orthorhombic Mg₃PtIn in No. 59 by r2SCAN meta-GGA => permittivity at 633 nm (ε1) -15, permittivity at 633 nm (ε2) 15
tetragonal MgInGa₂ in No. 123 by r2SCAN meta-GGA => permittivity at 633 nm (ε1) -39, permittivity at 633 nm (ε2) 18
Mg4PtCu in I422 by r2SCAN meta-GGA => permittivity at 633 nm (ε1) -18, permittivity at 633 nm (ε2) 16
rhombohedral Hf₃Rh₄ in No. 148 by r2SCAN meta-GGA => permittivity at 633 nm (ε1) 2.1, permittivity at 633 nm (ε2) 20
rhombohedral Ca₂Pt₃Ge in No. 166 by r2SCAN meta-GGA => permittivity at 633 nm (ε1) -7.8, permittivity at 633 nm (ε2) 16
Hf2CS MAX phase in P63/mmc by r2SCAN meta-GGA => permittivity at 633 nm (ε1) -3.6, permittivity at 633 nm (ε2) 11
rhombohedral Ba₂Mg₂Zn₁₅ in No. 166 by r2SCAN meta-GGA => permittivity at 633 nm (ε1) -21, permittivity at 633 nm (ε2) 30
orthorhombic La₅Sn₂P₂ in No. 64 by r2SCAN+rVV10 => permittivity at 633 nm (ε1) 5.4, permittivity at 633 nm (ε2) 13